DFT results

formula & space group & functional & volume per atom [Å3/atom] \\
\hline
BaCmCl₅ & C2/c, no. 15 & r2SCAN+rVV10 & 26.0 \\